According to LDA, Sr₂BiTaO₆ (space group Pmm2) (P = 6 GPa) (remark: doubtful) has an electron effective mass of 1.23 m0.

At the PBE level, paratellurite (TeO₂) (under uniaxial strain of -3.6% in the [110] direction) shows an electron effective mass of 0.69 m0.